First-principles data

RPBE on rescaled rev-vdW-DF2 geometries predicts that N_Nb in Nb(110) (site depth 2.2 Å) (N relaxes off the site) (remark: the same calculation in rev-vdW-DF2 missed its lab check on pure metals; metastable, as a structure with a displaced host atom lies over 1 eV lower) has a substitution energy (N taken from gaseous NH3 minus 3/2 H2, Nb returned to solid Nb) of 1.31 eV and a segregation energy (from the like site 4.6 Å deep, negative if this site is favored) of 0.20 eV. DFT (r2SCAN) predicts that an O atom (bonded to 3 In; 3.07 Å from the defect) at an O vacancy holding one H (charge +1; as H on metal; the missing O was bonded to 3 In; nearest metals In at 2.1 Å, In at 2.2 Å, In at 2.3 Å, In at 3.5 Å and In at 3.8 Å) in amorphous In-Ga-Zn oxide (In:Ga:Zn = 10:1:1) (remark: not checked against measurements; a learned potential made the glass; without the cell's charged background, about 0.2 eV higher per unit of positive charge; with the core hole its sign may differ) has an initial-state O 1s binding-energy shift (relative to its element's mean in the defect-free film) of 0.13 eV and an initial-state O 1s binding-energy shift (relative to the same atom without the defect) of 0.11 eV. DFT (r2SCAN) predicts that an H atom (of a hydroxyl; nearest O at 0.969 and 2.49 Å; its O has Ga at 1.87 Å (which has 4 O), Zn at 2.01 Å (4 O)) at interstitial H (charge -1; as a hydroxyl; nearest metals Ga at 2.4 Å, Zn at 2.5 Å, Zn at 2.9 Å, Zn at 2.9 Å and Ga at 3.1 Å) in amorphous InGaZnO4 cooled from the melt at 3 K/ps (remark: such values missed their lab check, which had only other elements; a learned potential made the glass; metals trap two of the electrons, and in HSE06 such forms are almost never as stable as charge +1) has a quadrupole coupling C_Q of ²H of 0.291 MHz and a field-gradient asymmetry η of 0.06. r2SCAN-D4//ωB97X-D3(BJ) gives gaseous Mg(NH2)(OiPr) (name: amido(isopropoxo)magnesium) (remark: not checked against measurements) a vertical ionization energy of 8.06 eV, an adiabatic ionization energy of 8.13 eV, an adiabatic electron affinity of 0.49 eV and an anion vertical detachment energy of 1.08 eV. scalar-relativistic r2SCAN predicts that an isolated pair of neutral P and In atoms (lowest electronic state found, the interaction energy over the bare nuclei's repulsion) (remark: not checked against measurements) has a screening function (0.25 Å apart) of 0.186, a screening function (0.3 Å apart) of 0.149, a screening function (0.35 Å apart) of 0.120, a screening function (0.4 Å apart) of 0.0966, a screening function (0.45 Å apart) of 0.0783 and a screening function (0.5 Å apart) of 0.0643. PBE0-D3(BJ) predicts that the gas-phase reaction GeH3(NEt2) → GeH3(NHEt) + C2H4 (remark: not checked against measurements) has a reaction enthalpy at 298 K of 85.4 kJ/mol and a reaction entropy at 298 K and 1 bar of 166 J/(mol K). r2SCAN-D4//ωB97X-D3(BJ) predicts that the appearance of H⁺ from gaseous C2HCl3 under electron impact (co-products: CCl2CCl + 2 e⁻) (parent molecule: trichloroethylene) has a thermochemical threshold energy at 0 K of 18.06 eV. r2SCAN on r2SCAN+rVV10 geometries gives a surface O atom (bonded to 3 Al, and to W of the adsorbate; level with the adsorbate-free surface's top heavy atom; one of 2 alike) beside reacted WF6 (split into F4W (on Al and O) and 2 × F (on Al)) on bare, unpassivated (0001) surface of the α polymorph of Al2O3 (coverage 0.73 per nm²) (remark: other products may be lower) a Bader charge of O (ground state) of -1.48 e, a Bader charge of O (with the core hole, counting its charge) of -0.90 e and a range of the initial-state O 1s shifts over the like atoms (highest less lowest) of 0.15 eV. rev-vdW-DF2 gives MeCHO adsorbed on bare β-Mo2N(001) (coverage 0.69 per nm², intact) (remark: the surface is metastable, as it has a lower form) a shortest bond from adsorbate C to surface Mo of 2.23 Å. rev-vdW-DF2 gives the surface reaction CCHCHCCCHO(ads) + O(ads) → CCHCHCCCO(ads) + OH(ads) on Rh(211) a C-H distance in the transition state (breaking bond) of 1.47 Å, a H-O distance in the transition state (forming bond) of 1.16 Å, a magnitude of the transition state's imaginary frequency (rigid slab) of 1173 cm-1, a net Bader charge on the adsorbate in the transition state of -1.49 e and a zero-point correction to the forward barrier of -0.19 eV. r2SCAN+rVV10 gives Mg on B's site in h-BN in P63/mmc a distance from the Mg atom to its nearest neighbour, N (charge 0) of 1.90 Å and a displacement of the Mg atom from the lattice site (charge 0) of 1.22 Å. r2SCAN+rVV10 gives one Mo adatom on the Ir(111) surface biaxially compressed by 1.5% a distance to the nearest Ir atom (at the easiest hop's saddle) of 2.28 Å, a height above the clean surface's outermost atom (at the easiest hop's saddle) of 1.83 Å, a Bader charge (at the easiest hop's saddle) of 0.81 e and a magnitude of its Hirshfeld spin moment (at the easiest hop's saddle) of 0.00 μB. rev-vdW-DF2 predicts that BC adsorbed on Al/Rh-terminated RhAl(110) has a shortest bond from adsorbate B to surface Rh of 2.01 Å, a shortest bond from adsorbate B to surface Al of 2.22 Å, a shortest bond from adsorbate C to surface Rh of 1.99 Å, a shortest bond from adsorbate C to surface Al of 2.10 Å and a B-C bond length within the adsorbate of 1.43 Å. scalar-relativistic r2SCAN predicts that an isolated pair of neutral O and La atoms (lowest electronic state found) has a highest occupied orbital energy (1.2 Å apart) of -2.48 eV, a highest occupied orbital energy (1.3 Å apart) of -2.57 eV, a highest occupied orbital energy (1.4 Å apart) of -2.69 eV and a highest occupied orbital energy (1.5 Å apart) of -2.83 eV. DFT (r2SCAN) predicts that an O atom (bonded to 2 In and 2 Ga; 3.77 Å from the defect) at an O vacancy holding one H (charge +1; as H on metal; the missing O was bonded to 4 In; nearest metals In at 2.1 Å, In at 2.2 Å, In at 2.3 Å, Ga at 3.3 Å and In at 3.6 Å) in In-Ga-O in the amorphous phase (In:Ga at. ratio 1:2) (remark: such values missed their lab check; a learned potential made the glass) has a quadrupole coupling C_Q of ¹⁷O of 2.95 MHz and a field-gradient asymmetry η of 0.31. r2SCAN+rVV10 gives amorphous SiO2 bearing 4.1 OH per nm², with adsorbed CH2 (coverage 0.69 per nm², reacted: CH3 (with H from the surface, on O)) (remark: this method missed its lab check; one small patch, and a learned potential made the glass; the surface is metastable, as it has a lower form; other products may be lower) a reactive adsorption energy from the gas (negative if exothermic) of -3.85 eV. CCSD(T)//ωB97X-D3(BJ) gives gaseous IrOCl4 (name: tetrachlorooxoiridium) (remark: not checked against measurements; spin-contaminated) an anion vertical detachment energy of 4.97 eV. B3LYP-D4/C-PCM gives the second transition state in the aqueous cleavage of the Si-N bond of Si(OSiH3)3-NHSiH3 (a cluster model of silicon oxynitride) by water (helped by H3PO4) (3 further explicit waters, etchant at 1 mol/L, associative path; at this point: H transfer) a Si-N distance (bond to the leaving group) of 2.017 Å and a magnitude of the imaginary frequency of 609 cm-1. DD-r2SCAN predicts that the vacancy-B pair (v_N–B_Si) in β-trisilicon tetranitride in No. 176 (in its lowest form at each charge) (remark: not checked against measurements) has a lowest principal value of the elastic dipole (positive if it expands the crystal) (charge +2, Fermi level at the valence band top) of -16.0 eV, a middle principal value of the elastic dipole (positive if it expands the crystal) (charge +2, Fermi level at the valence band top) of 3.0 eV and a highest principal value of the elastic dipole (positive if it expands the crystal) (charge +2, Fermi level at the valence band top) of 10.6 eV. DFT (r2SCAN) predicts that the vacancy-N pair (v_O–N_O) in hafnium zirconate (HfZrO4) in No. 7 (polar orthorhombic phase, Hf and Zr in alternate (001) planes, charge -1, on the O site with 2 Hf at 2.12 to 2.24 Å and 2 Zr at 2.15 to 2.26 Å and the O site with 2 Hf at 2.13 to 2.25 Å and 2 Zr at 2.13 to 2.26 Å) has a Bader charge of O (one atom 3.9 Å from the defect's centre) of -1.34 e, a Bader charge of O (one atom 4.9 Å from the defect's centre) of -1.33 e and a Bader charge of O (one atom 5.1 Å from the defect's centre) of -1.32 e. r2SCAN-D4//PBE0-D3(BJ) predicts that the gas-phase reaction AlCl2(SH) → AlCl2 + SH (remark: not checked against measurements) has a bond dissociation enthalpy at 298 K of 377.5 kJ/mol. ωB97M-V/SMD//B3LYP-D4 predicts that the transition state in the aqueous cleavage of the Si-C bond of Si(CH3)3-CH3 (a cluster model of a low-k organosilicate) by F⁻ (3 further explicit waters, etchant at 1 mol/L, direct path with no adduct; at this point: Si-F forms, Si-C breaks and 2 H transfers) has a Si-C Wiberg bond order (bond to the leaving group) of 0.21, an intrinsic atomic orbital charge on the central Si of 1.53 e, an intrinsic atomic orbital charge on the leaving C of -0.99 e and a Si-F Wiberg bond order (forming bond) of 0.46. r2SCAN-D4//ωB97X-D3(BJ) predicts that the gas-phase dissociative electron attachment e⁻ + 1-C4F8 → CF2CFCF2CF2 + F⁻ (parent molecule: octafluoro-1-butene) (remark: not checked against measurements) has a thermochemical threshold energy at 0 K of 1.91 eV. r2SCAN+rVV10//rev-vdW-DF2 gives CH2CHCHCH* dissociation to CHCHCHCH* + H* at the (0001) surface of ruthenium (remark: the same calculation in rev-vdW-DF2 missed its lab check) an activation barrier from the adsorbed reactant of 0.28 eV. DFT (PBEsol) predicts that polar orthorhombic (Pca21) Hf0.5Zr0.5O2 with N on 6.25% of the anion sites and compensating vacancies on 3.12% of the O sites (stress-free, one quasi-random Hf16Zr16O58N4 cell) (remark: not checked against measurements) has a theoretical band gap (counting any defect levels) of 3.29 eV. a collision-limit estimate on ωB97M-V//PBE0-D3(BJ) gives the gas-phase reaction SnMe(OMe)3 → SnMe(OMe)2 + OMe (remark: not checked against measurements) a log10 of an upper bound on the high-pressure rate constant in s⁻¹ (200 °C) of -15.4, a log10 of an upper bound on the high-pressure rate constant in s⁻¹ (300 °C) of -9.3 and a log10 of an upper bound on the high-pressure rate constant in s⁻¹ (400 °C) of -5.0. LAK on r2SCAN geometries gives a Ga atom (neighbours O at 1.86, 1.86, 1.89 and 1.89 Å; H at 2.07 Å; nearest metal In at 2.98 Å; 2.07 Å from the defect) at interstitial H (charge 0; as H on metal; nearest metals Ga at 2.1 Å, Ga at 2.1 Å, Ga at 2.6 Å, Ga at 3.0 Å and Ga at 3.1 Å) in In-Ga-O in the amorphous phase (In:Ga at. ratio 1:5) (remark: a learned potential made the glass; this form is never the stable one in HSE06) a net s spin on the atom (in its PAW sphere) of -0.007 electrons, a net p spin on the atom (in its PAW sphere) of -0.005 electrons and a net d spin on the atom (in its PAW sphere) of 0.011 electrons. DFT-LDA gives wurtzite Al0.75Sc0.25N with Ga on 33.3% of the cation sites (stress-free, one quasi-random Al20Ga16Sc12N48 cell) a lattice constant a of 3.215 Å and a lattice constant c of 5.051 Å. DD-PBE0 on HSE06 geometries gives Nb on Hf's site in monoclinic HfO2 in P21/c (charge -1, spin 1, about C1 symmetry, nucleus: Hf with 7 O at 2.05 to 2.26 Å, 3.39 Å from the atom with the most spin) a net spin on the atom (in its Voronoi cell) of 0.010 electrons. HSE06-D3(BJ)//r2SCAN+rVV10 gives the reaction Si-H* + SiMe3(NMe2) → Si-SiMe3* + HNMe2 (ligand exchange on a hydrogen-ended surface) on 4H-SiC(0001), with one H on each top Si atom (0.98 nm² cell) (remark: not checked against measurements; on the hexagonally stacked one of this polytype's two terraces) an adsorption energy before reaction (negative if bound) of -0.56 eV, a reaction energy (from the separated reactants to the separated products) of 0.52 eV, a reaction energy (from the separated reactants to the adsorbed products, before desorption) of 0.17 eV and a desorption energy of the gaseous product of 0.35 eV. PBE0-D3(BJ) gives gaseous SnH3(SH) a dipole moment of 1.50 D, a HOMO energy of -7.29 eV, a theoretical HOMO-LUMO gap of 6.51 eV, a zero-point energy of 76.3 kJ/mol, a standard entropy at 298 K of 301 J/(mol K) and a harmonic wavenumber of the strongest infrared band of 1945 cm-1. r2SCAN with HSE06 band edges gives F incorporated on the O sublattice (F_O) in cubic yttrium sesquioxide (with the pure elements as reservoirs) (remark: not checked against measurements) a formation energy with Fermi level in mid gap of -1.13 eV and a most stable charge with Fermi level in mid gap of 1 e.